First-principles data

Formula & Space group & Theory & Predicted Stokes shift ΔS for Eu²⁺ [eV] & Estimated spectral width of the luminescence band of divalent europium at 300 K [meV] \\
\hline
SrHf(BO3)2 & R-3 & an estimate of Eu²⁺'s light (r2SCAN+U ΔSCF and a learned potential's force constants) & 0.15 & 166 \\